First-principles data

Formula & Space group & Case & Method & Calculated HOMO-LUMO energy gap ΔE$_{HL}$ [eV] \\
\hline
Cd2Hg4Se3Te3 & Cm & In substituting for Hg (next to 2 Se and 2 Te), 1 in 12 & DFT-PBEsol & 0.000 \\